DFT results

compound  system  theory  remark  result
TiN(111), with a full layer of O in the places of the next N, and H on one O in three  Hf atom (bonded to 4 I, and to O of the surface) of intact adsorbed HfI4, coverage 1.08 per nm²  r²SCAN+rVV10  an idealized termination  Hf-I bond length (min) 2.75 Å; longest Hf–I bond length 2.83 Å; bond length between adsorbate Hf and surface O 2.02 Å; vertical position with respect to the top non-H surface atom prior to adsorption 2.2 Å
amorphous Si3N4 with 4.3 NH2 and 4.3 NH per nm²  reaction N-H* + HfCp2Cl2 → N-Hf(C5H5)2Cl* + HCl (HfCp2Cl2 = dichlorobis(cyclopentadienyl)hafnium) at a full inhibitor layer of acetylacetone (enol) (bound by Hacac + NH2* → C5H7O2* + NH3; 3.4 per nm²), less one molecule per cell,, 1.16 nm² cell, gas at 10 Pa  transition-state theory on ωB97M-V//r²SCAN+rVV10  not checked against measurements; from a constrained structure, not a true saddle; its edge-sharing tetrahedra may be unusually reactive; one patch of a glass that a learned potential made; the products lie above the transition state; the slab has a lower form; with estimated vibrations  lg(r_net / s⁻¹) per site, competing pathways excluded, T = 150 °C -21.2; lg(r_net / s⁻¹) per site, competing pathways excluded, T = 250 °C -17.6; lg(r_net / s⁻¹) per site, competing pathways excluded, T = 350 °C -15.1